At the HSE level, Bi replacing Ir in LaIrSiN [P4/nmm, tetragonal] (1 in every 8 substituted) shows a substitutional energy of 5.64 eV. At the r2SCAN+rVV10 level, Au replacing Ni in Ni2VPO7 [Cm, monoclinic] (1 in every 6 substituted) (remark: doubtful: it includes the strain energy of another functional's geometry) shows a substitutional energy of 3.36 eV. At the PET-OMat-S (machine-learned potential) level, S substituting for As in B4P2AsSb [P-4m2] (1 in 8) shows a substitutional energy of 0.72 eV. According to HSE, P substituting for Te (5-fold site) in Ba2SnTe3 [P-1] (1 in 18) (remark: doubtful: the cells may differ in a second way, such as a distortion that only some of them made, so their differences needn't come from the stated change) has a substitutional energy of 2.08 eV. According to HSE, La replacing Ba in BaSrBiSbO6 [R3, rhombohedral] (1 in every 4 substituted) has a substitutional energy of 0.02 eV. According to r²SCAN, Al replacing Pd in pyrite-type PdN2 (1 in every 16 substituted) (remark: doubtful) has a substitutional energy of -1.52 eV. According to HSE, W replacing Ta (site 1 of 4) in Ta5Mo3 [I4mm, tetragonal] (1 in every 20 substituted) (remark: doubtful: it includes the strain energy of another functional's geometry) has a substitutional energy of 0.07 eV. At the optB88-vdW level, Ti replacing In in L12 Ag3In (1 in every 8 substituted) (remark: doubtful: it includes the strain energy of another functional's geometry) shows a substitutional energy of 0.49 eV. According to vdW-DF-C09, Zn substituting for Ga in V2RhGa [I4/mmm] (1 in 8) (remark: doubtful: it includes the strain energy of another functional's geometry) has a substitutional energy of 0.46 eV. According to LDA, In replacing Cd (site 2 of 2) in Cd2AlBiO6 [R3, rhombohedral] (1 in every 8 substituted) (remark: doubtful: it includes the strain energy of another functional's geometry) has a substitutional energy of -1.49 eV. At the r²SCAN level, Cd replacing Ag in Pd6AgSb [P4/mmm, tetragonal] (1 in every 4 substituted) shows a substitutional energy of -0.97 eV. At the r²SCAN level, Nb replacing vanadium in VIr2Co [P4/mmm, tetragonal] (1 in every 8 substituted) shows a substitutional energy of -0.12 eV.